r2SCAN+rVV10 predicts that the reaction Ni(Me2amd)* + F* → Ni vacancy + NiF(Me2amd)(g) (Me2amd = N,N'-dimethylacetamidinate) at a top Ni atom (originally bonded to 5 F) on NiF2(110) (periodic surface cell, 1.20 nm² in area) (remark: not checked against measurements) has an E_des of the etch product of 6.11 eV.